Formula & Symmetry & Functional & ε″ (interband, 0.5 eV) & ε″ (interband, 0.75 eV) & ε″ (interband, 1 eV) & ε″ (interband, 1.25 eV) & ε″ (interband, 1.5 eV) & ε″ (interband, 2 eV) \\
\hline
tetragonal W2FePt & P4/mmm & DFT (r2SCAN) & 88 & 58 & 50 & 49 & 44 & 30 \\